Within PBEsol, Hf4MgN5 (space group I4/m) is found to have a second-order elastic constant C33 of 590.2 GPa, a second-order elastic constant C44 of 157.8 GPa, an isotropic Poisson ratio (VRH) of 0.213, a v_L (polycrystal) of 6.472 km/s, a S-wave velocity of the polycrystalline material of 3.909 km/s and a θ_D from the mean sound velocity of 575.3 K. Within r2SCAN+rVV10+SOC, tantalum on the titanium site (next to 12 Ti) in Ti4Zn (space group I4/mmm) (site fraction 1/20) is found to have a density of states N(E) averaged over approximately E_F ± 0.4 eV of 1.134 states/eV per atom. CCrMn2(110) surface (space group Cmcm) (film thickness 7.6 Å) was studied in PBEsol (remark: doubtful), where its density of states N(E) averaged over approximately E_F ± 0.2 eV equals 0.950 states/eV per atom, its spin polarisation near the Fermi level equals -2.23 % and its max. atomic spin moment m_s equals 3.158 μB. Aluminum on the manganese site in CuIn2MnS4 (space group I-42m) (site fraction 1/4) was studied in PBEsol, where its density of states N(E) averaged over approximately E_F ± 0.4 eV equals 0.357 states/eV per atom, its spin polarisation near the Fermi level equals -42.04 %, its net spin magnetisation per cell equals 11.6 μB and its max. atomic spin moment m_s equals 3.703 μB.